Simulation summary

* Ni-Cu compound NiCu (Pm-3m), in the NiAl lattice: PBE (remark: without LO-TO splitting) top optical phonon 230 cm⁻¹
* Zn2SeTe (P3m1), +0.75% biaxial strain in the (11-20) plane: Stillinger-Weber (force field) (remark: without LO-TO splitting) top optical phonon 312 cm⁻¹